At the PET-OMat-S (machine-learned potential) level, Ti4SnC2P (P-6m2) (remark: without LO-TO splitting) shows a highest zone-center phonon of 590 cm-1. According to OFR2, tetragonal Ga2AuPtLa (P4/nmm, No. 129) (remark: doubtful: it includes the strain energy of another functional's geometry) has a formation energy of -0.91 eV/atom. At the r2SCAN meta-GGA level, a cubic NiSeS(001) slab (P2_13, No. 198) (14.2 Å film) shows a work function of 4.99 eV. According to HSE06 hybrid DFT, Zn replacing Mg in rhombohedral Al2Mg3Se6 (R3, No. 146) (1 in 9) has a calculated widest gap near the Fermi level of 3.124 eV and a calculated gap between filled and empty levels of 3.124 eV. According to r2SCAN meta-GGA, a trigonal GaBP2(11-20) slab (P3m1, No. 156) (5.2 Å film) has a calculated smallest direct gap of 0.432 eV. At the PET-OMat-S (machine-learned potential) level, hexagonal Ni2Nb (P6_3/mmc, No. 194) shows a formation energy of -0.19 eV/atom. At the DFT-LDA level, Au replacing Co in cubic CuNiCoSi (F-43m, No. 216) (1 in 8) (remark: doubtful) shows a net spin moment of the cell of 0.007 μB. According to MACE-MPA-0 (machine-learned potential), a neutral N interstitial in monoclinic ZrPS (C2/m, No. 12) (30-atom cell, from the pure elements) has a formation energy of 0.66 eV. At the r2SCAN meta-GGA level, a monoclinic Ni2CoNaO6(100) slab (C2/m, No. 12) (9.3 Å film) shows an ionization potential of 6.74 eV. According to sX-LDA, a laurionite-type HPbOI(010) slab (10.4 Å film) has a calculated band gap of 3.33 eV. At the DFT (PBEsol) level, an orthorhombic NiLa2Sb(010) slab (Pnma, No. 62) (9.0 Å film) shows a work function of 3.08 eV. At the MVS level, the (10-10) surface of Sr2LaTe3 (P-3m1) (11.9 Å film) shows a work function of 3.26 eV. At the HSEsol level, a hexagonal Sn2Al3CoZr3(10-10) slab (P-62m, No. 189) (6.0 Å film) shows a work function of 3.78 eV. According to DFT-LDA, monoclinic ordered In0.5Ga1.5NSb (C2, No. 5) has a density of states within about 0.4 eV of the Fermi level of 0.161 states/eV per atom. According to r2SCAN+rVV10, a nanosheet of SnW2TeS3Se2 (remark: doubtful) has a work function of 4.97 eV. At the HSE06+D3 level, a nanosheet of monoclinic ordered Hf0.75Ti0.25S0.5Se1.5 (C2, No. 5) (1 layer) shows a cleavage energy of 0.25 J/m2. According to r2SCAN+SOC, a tetragonal Pd6LaTe2(100) slab (I4mm, No. 107) (8.2 Å film) has a work function of 4.17 eV. According to HSE06 hybrid DFT, a neutral Pd-on-Sn antisite defect in orthorhombic Sn2AuPd8 (Immm, No. 71) (33-atom cell, from the pure elements) (remark: doubtful: it includes the strain energy of another functional's geometry) has a formation energy of 3.04 eV. According to DFT (PBEsol), the (11-20) surface of wurtzite MgS (P63mc) (18.1 Å film) has an ionization potential of 6.52 eV. At the SG4 level, Ba replacing Sr (next to 4 Ag and 3 Ga) in monoclinic GaAgSr2 (P2_1/m, No. 11) (1 in 16) shows a density of states within about 0.4 eV of the Fermi level of 0.733 states/eV per atom. At the HLE17 level, β-MoMgO4 shows a median energy of the optical transitions of 7.058 eV. At the r2SCAN meta-GGA level, a monoclinic ordered Mn2Ga0.5Al2.5(010) slab (C2/m, No. 12) (7.9 Å film) shows a surface energy of 1.57 J/m2. At the SevenNet-l3i5 (machine-learned potential) level, a neutral Ca vacancy in tetragonal Pd3RhCa2Ge4 (P-4m2, No. 115) (40-atom cell, from the pure elements) shows a formation energy of 2.77 eV. At the HSE06 hybrid DFT level, tetragonal FeBa2O2F2 (I4/mmm, No. 139) shows a magnetic moment of 0.57 μB/atom. At the r2SCAN meta-GGA level, a tetragonal Zn3BeSe4(100) slab (I-42m, No. 121) (13.8 Å film) shows a calculated smallest direct gap of 1.443 eV. According to DFT (PBEsol), MgPtSn (P-62m) has a lowest optical phonon at the zone centre (negative if imaginary) of 59.27 cm⁻¹. According to DFT (PBEsol), tetragonal InY5Se4 (I4/m, No. 87) (remark: without LO-TO splitting) has a highest zone-center phonon of 216 cm-1. At the DFT (PBEsol) level, the (110) surface of Ta3W2Ru (P4/mmm) (4.5 Å film) (remark: doubtful) shows a density of states within about 0.2 eV of the Fermi level of 1.244 states/eV per atom. At the r2SCAN+rVV10 level, a neutral Co vacancy (next to 4 Co, 4 Ni and 4 Ru) in tetragonal Ni2Co4Ru (I4mm, No. 107) (35-atom cell, from the pure elements) shows a formation energy of 1.80 eV. According to BEEF-vdW, Pb substituting for Sn in Cu10Sn3 (P63/m) (1 in 6) (remark: doubtful: it includes the strain energy of another functional's geometry) has a substitution energy of 0.80 eV. At the MS-B86bl level, orthorhombic ordered Hf1.25Zr0.75N2O (Imm2, No. 44) (remark: doubtful) shows an electron effective mass of 0.33 m_e. According to HSE06 hybrid DFT, Si replacing P in a sheet of RhPCl2 (1 in 9) (remark: doubtful: the cell's symmetry or starting geometry may have kept it from a lower structure) has a calculated widest gap near the Fermi level of 1.857 eV, a calculated gap between filled and empty levels of 0.655 eV and a largest spin moment on one atom of 0.304 μB.